First-principles data

At the r2SCAN + T-matrix and Boltzmann transport level, Fe_{Ga} in wurtzite GaN (P63mc) (defect charge +1, spin moment 4 μ_B, concentration 1·10²⁰ cm⁻³, RTA solution at T = 300 K, neglecting scattering by free electrons and holes) (remark: this method missed its lab check on dopants that give free carriers; the defect's scattering is probably a little low; leaves out scattering by the defect's spin or reorientation; sensitive to a small gap between the defect's levels) shows a phonon frequency (below which 50% of the heat is carried) of 2.5 THz and a phonon mean free path (below which 50% of the heat is carried) of 420 nm.

According to r2SCAN on HSE06 geometries, a vacancy of Hf in HfSiO4 (I41/amd) (charge +2, spin 1, about C2 symmetry, nucleus: Si with 4 O at 1.62 to 1.63 Å, 3.38 Å from the atom with the most spin) (remark: the state is in doubt) has a net spin on the atom (in its Voronoi cell) of -0.001 electrons.

At the r2SCAN ΔSCF on r2SCAN+rVV10 geometries level, a Si atom (in C2H8NSi; bonded to 2 H and N, and to O of the surface) of reacted SiH3(NMe2) (split into C2H8NSi (on Mo and O) and H (on Mo)) on Mo(110), with half a layer of O in threefold hollows (2×1) (coverage 0.89 per nm²) (remark: not checked against measurements; other products may be lower) shows a core-level Si 2p3/2 binding-energy shift (relative to Si bonded to 3 H and N in gaseous SiH3(NMe2), after adding the adsorbate-free surface's work function) of 0.20 eV, an initial-state part of the Si 2p3/2 shift (relative to Si bonded to 3 H and N in gaseous SiH3(NMe2), after adding the adsorbate-free surface's work function) of 2.32 eV and a final-state (screening) part of the Si 2p3/2 shift (relative to Si bonded to 3 H and N in gaseous SiH3(NMe2), after adding the adsorbate-free surface's work function) of -2.12 eV.

At the detailed balance with unit sticking on r2SCAN+rVV10//rev-vdW-DF2 level, surface-bound CH3CH(CH3)CH3 on aluminum-terminated RuAl(100) (remark: the same calculation in rev-vdW-DF2 missed its lab check on binding energies) shows a log10 of the desorption rate constant in s⁻¹ (200 °C) of 11.5, a log10 of the desorption rate constant in s⁻¹ (300 °C) of 12.0 and a log10 of the desorption rate constant in s⁻¹ (400 °C) of 12.4.

At the r2SCAN + T-matrix and Boltzmann transport level, Hf_{B} in c-BN (defects of charge +1 at 1 × 10²⁰ cm⁻³, no scattering by free electrons or holes) (remark: this method missed its lab check on dopants that give free carriers; the defect's scattering is probably a little low) shows a lattice thermal conductivity at 300 K (with only the defect's force-constant change) of 310 W/(m K).

At the PBEsol level, the Σ25[11-2](534) STGB in BCC Nb (remark: not checked against measurements; may depend on the cell's size) shows a work of separation of 4.18 J/m².

At the LDA level, the 8-formula-unit anatase TiO2 supercell with 1 Si substituted for Ti (coherently strained (001) film, biaxial ε_∥ = +2%, P-42m symmetry) (remark: not checked against measurements) shows a strain energy relative to the stress-free cell of 26.1 meV per formula unit and a mean in-plane stress (positive if tensile) of 6.5 GPa.

At the ωB97M-V/SMD//B3LYP-D4 level, aqueous-phase Si–Cl scission of SiCl3-Cl by the HF2⁻ ion (3 extra explicit H2O, [etchant] = 1 M, associative pathway) (remark: this method missed its lab check) shows a Gibbs energy of the reactant complex relative to the separated reactants (25 °C) of 34.1 kJ/mol, a Gibbs energy of the first transition state relative to the separated reactants (Si-F forms, 25 °C) of 41.6 kJ/mol, a Gibbs energy of the intermediate relative to the separated reactants (adduct, 25 °C) of -24.1 kJ/mol, a Gibbs energy of the second transition state relative to the separated reactants (Si-Cl breaks, 25 °C) of -12.7 kJ/mol and a Gibbs energy of the product complex relative to the separated reactants (25 °C) of -81.3 kJ/mol.